Computed values

ωB97M-V/SMD//B3LYP-D4 run on aqueous cleavage of the Si-O bond of Si(OH)2-O in the ring Si(OH)2O(Si(OH)2O) (a cluster model of strained SiO2) by HF, 3 added explicit waters, c(etchant) = 1 mol/L, along the associative path (remark: this method missed its lab check; the change with temperature is unreliable) finished: free energy of activation ΔG_act (80 °C, max. rise from reactants or any prior minimum) = 36.0 kJ/mol, log10(k_Eyring/s⁻¹) per bond at 80 °C with 1 mol/L etchant = 7.5
HISS run on monoclinic hafnium oxide (space group P2₁/c), vacancy-indium pair (V_{O}–In_{Hf}), oxygen site having 3 hafnium neighbours, mean distance 2.08 Å, excess of spin-up over spin-down worth 0 μB at charge -1 and 1 μB at charge -2 (remark: the host also self-traps holes; such values missed their lab check) finished: 0 K emission peak width (FWHM) for capture of a VBM hole by the -2 charge state = 0.50 eV
r2SCAN+rVV10 run on H-terminated Si₀.₅Ge₀.₅(100)-(2×1) with one H per dimer atom, etch step (*GeH)(*Si)2SiH + H2O(g) → (*Si)2SiH(OH) + *GeH2 (H2O breaking the Si-Ge dimer bond), scission of the 2.46 Å bond at the Si center initially coordinated by one H (1.49 Å), two Si (2.35, 2.36 Å) and one Ge (2.46 Å), 1.22 nm² cell (remark: not checked against measurements; one random arrangement of the alloy) finished: energy of adsorption before reaction (negative = favourable) = -0.21 eV, product energy minus the sum of the isolated reactant energies = -0.73 eV
r2SCAN-D4/SMD//B3LYP-D4 with 12 explicit outer waters run on aqueous complexation reaction [Fe(H₂O)₆]³⁺ + C₃H₆NO₂⁻ = [Fe(C₃H₇NO₂)(OH)(H₂O)₄]²⁺ + H₂O, ligand, in any protonation state: β-alaninate (remark: the same calculation in ωB97M-V/SMD missed its lab check; the method's mean absolute error on like measurements is 1.9 log units) finished: log10 of the stability constant at 25 °C = 12.0